- NaCaP (F-43m), (110) facet, slab thickness = 14.2 Å: r²SCAN electron affinity χ 2.23 eV
- Fe3Pt4Ni2 (C2/m), (100) facet, slab thickness = 3.9 Å: r2SCAN+rVV10 WF 4.34 eV
- ZrTa4C3 (P63/mmc), Ge substituting for C (site 1 of 2), 16.7% Ge: HSE density of states within about 0.4 eV of the Fermi energy 0.433 states/eV per atom
- B2 rhodium aluminide, Ru at the Al position (Ru_Al), doped with 6.25% ruthenium: GGA-PBEsol (remark: doubtful) M_tot per cell 1.913 μB, highest spin moment of any atom 1.060 μB